Computed values

| formula | space group | case | functional | workfunction [eV] |
|---|---|---|---|---|
| La2Pt3NiIn2(11-20) | P3m1, No. 156 | 9.1 Å thick film | HISS | 3.57 |
| SrMgAg5 | - | (100)-oriented film, with a thickness of about 7 Å | MVS | 3.85 |
| TaPt5(100) | Cmmm, No. 65 | 9.8 Å thick film | r2SCAN+SOC | 5.16 |
| MgScHf | - | (100) film, about 8 Å thick, with In for the outermost Mg | PBEsol | 3.45 |
| Ti4ZnGeC2(11-20) | P-6m2, No. 187 | 6.1 Å thick film | HSE06 | 3.39 |
| BaMgPdAl(11-20) | R3m, No. 160 | 11.2 Å thick film | r2SCAN | 2.98 |
| HgBi2(10-10) | P-3m1, No. 164 | 7.8 Å thick film | r2SCAN | 4.23 |
| BaAs3(010) | P21/c, No. 14 | 3.9 Å thick film | EV93 | 3.51 |